Simulation summary

At the PET-OMat-S+D3(BJ) (machine-learned potential) level, substitutional Bi on the Te site in zinc-blende ZnTe (1 in every 16 substituted) shows a substitution energy of 1.8 eV.
According to RPBE, substitutional Fe on the Mn site in K6MnO4 (space group P63mc) (1 in every 4 substituted) (remark: doubtful: it includes the strain energy of another functional's geometry) has a substitution energy of 0.5 eV.
At the rVV10 level, substitutional Cd on the In site in InB3P2Sb2 (space group R3m) (1 in every 4 substituted) (remark: doubtful: it includes the strain energy of another functional's geometry) shows a substitution energy of -0.1 eV.
According to MACE-MPA-0 (machine-learned potential), Br substituting for Se in OsSe2 (space group Pa-3) (1 in 16) has a substitution energy of 0.9 eV.
At the DFT-PBEsol level, substitutional Ba on the K site in KO4Br (space group I41/a) (1 in every 4 substituted) (remark: doubtful) shows a substitution energy of -2.2 eV.
At the DFT-PBEsol level, substitutional Cs on the Ba site in ThCr2Si2-type BaPd2As2 (space group I4/mmm) (1 in every 5 substituted) shows a substitution energy of 2.5 eV.
According to DFT-PBEsol, substitutional Co on the Au site (site 1 of 2) in Cs4AgAu3O4 (space group Fmm2) (1 in every 9 substituted) has a substitution energy of 0.3 eV.
At the DFT-PBEsol level, Zr substituting for Al in GaAlO3 (space group R32) (1 in 8) shows a substitution energy of 2.0 eV.
At the DFT-PBEsol level, substitutional B on the C site in Hf4C3N (space group Pm-3m) (1 in every 12 substituted) (remark: doubtful) shows a substitution energy of 1.0 eV.
According to DFT (LDA), substitutional P on the N site (site 3 of 6) in Ga5AlN6 (space group Cm) (1 in every 18 substituted) (remark: doubtful: it includes the strain energy of another functional's geometry) has a substitution energy of 2.9 eV.
At the DFT (LDA) level, substitutional N on the O site (site 3 of 3) in HfSn3O8 (space group C2/m) (1 in every 16 substituted) shows a substitution energy of 4.8 eV.
According to DFT-r2SCAN, substitutional Ni on the Ag site in NaAgSc2Te2Se2 (space group P4/mmm) (1 in every 4 substituted) (remark: doubtful: it includes the strain energy of another functional's geometry) has a substitution energy of -0.1 eV.
According to MACE-MPA-0 (machine-learned potential), Lu substituting for Sr in SrCu2O2 (space group Fddd) (1 in 6) has a substitution energy of -1.0 eV.
At the PET-OMat-S (machine-learned potential) level, substitutional Sn on the Sc site (site 1 of 2) in ordered Sc0.5Al0.5N (space group P-3m1) (1 in every 12 substituted) shows a substitution energy of 5.3 eV.
According to optB88-vdW, substitutional Mo on the Ta site (site 1 of 2) in YScTa2O8 (space group P2) (1 in every 4 substituted) (remark: doubtful: it includes the strain energy of another functional's geometry) has a substitution energy of 4.1 eV.
According to optB88-vdW, substitutional Se on the N site in B1 HfN (1 in every 16 substituted) (remark: doubtful: it includes the strain energy of another functional's geometry) has a substitution energy of 5.4 eV.